Computed values

1. AlBN2 (P3m1, trigonal), neutral N vacancy (VN) (next to 1 Al and 3 B), -1% biaxial strain in the (0001) plane, 36-atom supercell: PBEsol+D3 (remark: doubtful: the moment doesn't fit the electron count, so bands are partly filled on this k-mesh) calculated largest spacing between adjacent energy levels near the Fermi level 1.848 eV, calculated HOMO-LUMO gap 0.000 eV
2. villiaumite (sodium fluoride), Co dopant on a Na site, 1/16 substitution: vdW-DF2 net spin magnetisation per cell 2.031 Bohr magnetons, highest spin magnetic moment among all atomic sites 1.936 Bohr magnetons
3. yttrium monochloride (R-3m, rhombohedral), 2D sheet, 1 monolayer: PBE+D3(BJ) mean density of states in a window of roughly ±0.2 eV centred on EF 1.585 states/eV per atom
4. tungsten silicide (Immm, orthorhombic), neutral W vacancy (VW), -0.5% biaxial strain in the (100) plane, 27-atom supercell: PBEsol average displacement of first-nearest-neighbor atoms away from the defect site -0.032 Å, displacement d_max of the most displaced host atom 0.045 Å
5. BaCaSi4 (C2221), (110) surface, 19.5 Å film: PBE vacuum work function 2.32 eV
6. Li2Pt3B (P4_332, cubic): BLYP mean density of states in a window of roughly ±0.4 eV centred on EF 0.352 states/eV per atom
7. GaAlNAs(11-20) surface (P3m1, trigonal), film 7.2 angstroms in thickness: PBE mean nearest-neighbour distance 2.014 Å, geometric slab thickness excluding atomic radii 6.684 Å, shortest nearest-neighbor distance 1.815 Å
8. CuNi3Sn2(001) surface (Immm, orthorhombic), film 6.4 angstroms in thickness: PBE mean density of states in a window of roughly ±0.2 eV centred on EF 0.891 states/eV per atom